complex of added hydrogen and a trivalent carbon center (back-bonded to three Si) near the interface in SiO2-covered polar-face 4H-SiC, 1.0 Å deep in 4H-SiC, interface 2, C-face (000-1) 4H-SiC/SiO2
functional: HSE06 hybrid DFT
remark: one site in one model; a lower structure may be missing; this method missed its lab check
binding energy (positive if bound) relative to interstitial H 7.0 Å into the 4H-SiC (Fermi level at the VBM of 4H-SiC): 2.78 eV
binding energy (positive if bound) relative to interstitial H 7.0 Å into the 4H-SiC (Fermi level at mid-gap of 4H-SiC): 4.34 eV
binding energy (positive if bound) relative to interstitial H 7.0 Å into the 4H-SiC (Fermi level at the CBM of 4H-SiC): 1.86 eV

*CHCHCHCC → *CHCHCH + *C2 on the Si-terminated (111) facet of CoSi2
functional: harmonic transition-state theory on rev-vdW-DF2
remark: this method missed its lab check on barriers
log10(kf/s⁻¹) at 200 °C: 0.9
log10(kf/s⁻¹) at 300 °C: 3.1
log10(kf/s⁻¹) at 400 °C: 4.6
log10(k_rev/s⁻¹) at 300 °C, per site at unit coverages: 7.3